{"compound": "wurtzite AlN", "space_group": "P6₃mc, #186", "system": "Zn atom occupying an Al lattice site complexed with a Zn atom occupying an Al lattice site, charge -1, spin 1/2, about Cs symmetry, nucleus: N with 3 Al at 1.85 to 1.88 Å and 1 Zn at 2.00 Å, 3.21 Å from the atom with the most spin, mean of 2 alike", "method": "DD-PBE0 on HSE06 geometries", "isotropic ¹⁴N hfcc [MHz]": 3.62, "nitrogen-14 anisotropic hyperfine parameter (A∥ − a)/2 [MHz]": 3.15, "C_Q(¹⁴N) [MHz]": 0.92, "spin-up minus spin-down electron count in the atom's Voronoi cell [electrons]": 0.059}
{"compound": "wurtzite GaN", "system": "Be atom occupying a Ga lattice site complexed with a Ga monovacancy, charge -2, spin 1, about C1 symmetry, nucleus: N with 1 Be at 1.76 Å and 2 Ga at 1.92 to 1.93 Å, with the most spin", "method": "PBEsol on HSE06 geometries", "isotropic ¹⁴N hfcc [MHz]": 11.2, "nitrogen-14 anisotropic hyperfine parameter (A∥ − a)/2 [MHz]": 16.7, "C_Q(¹⁴N) [MHz]": 3.42, "spin-up minus spin-down electron count in the atom's Voronoi cell [electrons]": 0.744}